Computed values

| crystal | system | method | remark | wave number (harmonic) [cm⁻¹] | vibrational wavenumber in the harmonic approximation with hydrogen exchanged for deuterium [cm⁻¹] |
|---|---|---|---|---|---|
| H/Si(100)-(2×1) at 1 ML coverage (one H on each dimerized Si) | band of the C-C stretch of CH3 bonded to C (mixed with the wag of CH2 bonded to C and Si; one mode per cell) at the reacting site after the step Si-H* + Si(nPr)Cl3 → Si-Si(nPr)Cl2* + HCl, slab model with a cell area of 1.2 nm² | r2SCAN+rVV10 | the product may have lower forms | 1042 | 857 |
| α-cristobalite SiO2(101) slab bearing 4.9 NH2 per square nanometer of surface | band of the symmetric N-H stretch of hydrogen-bonded NH2 bonded to Si (one mode per cell) at the reacting site after the step N-H* + Hf(NEtMe)4 → N-Hf(NEtMe)3* + HNEtMe, slab model with a cell area of 1.6 nm² | r2SCAN+rVV10 | such values missed their lab check in r2SCAN+rVV10; one of several forms of this termination; the product may have lower forms | 3412 | 2470 |